DFT results

Fe6Ge4Sc (R-3m), 120° magnetically ordered state | SOGGA | net magnetization: 0.00 μB per atom
CoCu2SiTe4 (I-42m) | DFT (PBEsol) (remark: not the ground state) | net magnetization: 0.24 μB per atom
HfCo5 (F-43m) | AM05+SOC | net magnetization: 1.10 μB per atom
Co3Cu3Sn2 (Amm2) | WC | net magnetization: 0.22 μB per atom
Fe5Sc4Zr (P4/mmm), at 6 GPa | MS-PBEl | net magnetization: 0.39 μB per atom
Zr3VCN3 (P4/mmm), on the lattice of Zr3HfCN3 | DFT (r2SCAN) | net magnetization: 0.26 μB per atom
Ti6Co5Ir (Immm), -1% uniaxial strain along [010] | hybrid DFT (HSE06) | net magnetization: 0.45 μB per atom
Au2GaTi (P4/mmm) | DFT (r2SCAN) | net magnetization: 0.25 μB per atom
Fe5GePd6 (Immm) | LDA (VWN) | net magnetization: 1.35 μB per atom
BiLiMn (P4/nmm) | DFT (LDA) (remark: not the ground state) | net magnetization: 1.34 μB per atom
MgMn2PbO6 (R3) | DFT (r2SCAN) | net magnetization: 0.60 μB per atom
Cu4MnSi2S7 (C2) | DFT (r2SCAN) | net magnetization: 0.36 μB per atom